Computed values

Rh(C2H4)2(acetylacetonate) adsorbed on the Rh(211) surface pre-covered by 4.5 Si atoms per nm² (1.78 nm² cell, acac: acetylacetonate) was studied in RPBE//rev-vdW-DF2 (remark: the same calculation in rev-vdW-DF2 missed its lab check on clean surfaces; it binds differently on the clean surface), where its adsorption energy relative to that on the clean surface (positive = destabilized) equals 0.13 eV. CHOH on Ir(111) in the presence of preadsorbed acac (1.9 ligands/nm²) (1.61 nm² cell, acac: acetylacetonate) was studied in rev-vdW-DF2 (remark: this method missed its lab check on clean surfaces; the clean surface's cell may differ in width), where its adsorption energy relative to that on the clean surface (positive = destabilized) equals -0.03 eV.